At the DFT-r2SCAN level, Ni5Cu3 [R-3m] shows an incompressibility of 196 GPa. According to DFT-PBEsol, Ti5Si4 [P41212] has an incompressibility of 153 GPa.